Computed values

Si dangling bond backed by two O and one Si near the SiO2/Si(110) interface, 1.4 Å into the amorphous SiO2 from interface 1, total charge 0, reaction: among the atoms of Si• + H2S, a step that breaks S-H and forms Si-H by DFT (r2SCAN) (remark: one path at one site in one model; the reactants have a lower arrangement; the products have a lower arrangement; not checked against measurements) → energy of the final state relative to the initial state -0.18 eV